wurtzite BP, (10-10) slab, 11.0 Å thick film | GGA-PBEsol | conduction band minimum below the vacuum level 4.54 eV